Simulation summary

At the DFT (PBE) level, Ru3AuAlB7 in Pm (remark: doubtful: it includes the strain energy of another functional's geometry) shows a formation energy of -0.01 eV/atom.

At the PBE+D3(BJ) level, CdI2-type hafnium(IV) sulfide shows a bulk modulus of 41 GPa. As measured, HfS2 (P-3m1) has a bulk modulus of 31.9 GPa.

According to PET-OMAD-S (machine-learned potential), ScInGaAlN4 in P1 (P1 configuration, 56% heteroatomic pairs) has an energy relative to the Pm order of -1.330 meV/atom.

According to DFT-LDA, Sr3FeN3 in P63/m has a density of states within about 0.4 eV of the Fermi level of 0.350 states/eV per atom and a largest spin moment on one atom of 1.517 μB.

At the PET-OMat-S (machine-learned potential) level, Fe2Co3Au3 in Pmmm shows a shear modulus (Hill average) of 61.43 GPa and a Young's modulus (Hill average) of 163.7 GPa.

At the DFT (PBE) level, Cd4HfSnO8 in P2/m ((010) biaxial strain, ε = -0.5%) shows a lattice constant a of 5.583 Å, a lattice constant b of 3.250 Å, a lattice constant c of 10.24 Å, a density of 7.819 g/cm³, a mean distance to the nearest neighbour of 2.149 Å and a shortest distance from Cd to its first shell of neighbours of 2.253 Å.

According to rev-vdW-DF2, NbW3S2Se6 in P3m1 has a volume of 20.2 Å³/atom.

According to r2SCAN+D4, La3Si2 in P4/mbm has a volume of 27.9 Å³/atom.

According to SevenNet-l3i5+D3(BJ) (machine-learned potential), MgZnO2 in P-4m2 has a volume of 12.0 Å³/atom.

According to vdW-DF-C09, Ag2CuIn in P4/mmm has a volume of 16.8 Å³/atom.

At the MACE-MPA-0 (machine-learned potential) level, fluorite-type silicon(IV) oxide shows an energy relative to the C2221 structure of 1158 meV/atom.

According to PET-MAD-S 1.6+D3(BJ) (machine-learned potential), YScN2 in C2/m ((001) biaxial strain, ε = +2%) has a volume of 13.3 Å³/atom.